Calculated properties

## MeSi(NMe2)3 at 140 °C
B3LYP-D3(BJ) energies with OrbMol vibrations in transition-state theory results
log10 of the selectivity for oxide: 12.7

## Bi in Ge(001) at −1.5% strain under As at Δμ = −0.36 eV
LDA results
surface energy: 0.746 J/m²
clearing potential: -0.674 eV
distance to a phase boundary: 0.31 eV
segregation energy: -1.84 eV